compound  space group  case  theory  remark  result
Hf2NbGa  -  thin (110)-oriented layer, thickness ≈ 7 Å, Zn substituted for the outermost Ga  DFT-PBEsol  doubtful  near-Fermi-level density of states (DOS, window half-width ≈ 0.2 eV) 0.941 states/eV per atom
Ba2OsInO6  Fm-3m  -  GAM  not the ground state  maximum atom-resolved spin moment 1.992 μB
KIn2ClBr2  I4/mmm  (110) surface, 6.4 Å film  DFT-r2SCAN  -  surface energy per unit area 0.1 J m⁻²
Ga2Te5 (101) surface  No. 87  5.1 Å thick film  N12-SX  -  conduction band minimum below the vacuum level 4.0 eV
ordered Zr0.5Ti0.5Au3  No. 12  Zr-site Hf (Hf_Zr), 1-in-4 replacement  DFT (LDA)  -  near-Fermi-level density of states (DOS, window half-width ≈ 0.4 eV) 0.628 states/eV per atom
ordered Hf0.6Zr0.4Se2  No. 12  2D form, 1-layer slab  rev-vdW-DF2  -  ionisation energy 5.8 eV
MgPb4S4Se  Imm2  (100) surface, 4.1 Å film  DFT-r2SCAN  -  conduction band minimum below the vacuum level 2.8 eV
HfGeN2O  No. 8  N-site Si (Si_N) (next to 2 Ge and 1 Hf), 1-in-14 replacement  r2SCAN+rVV10  -  calculated largest spacing between adjacent energy levels near the Fermi level 1.406 eV; calculated occupied-unoccupied gap 1.406 eV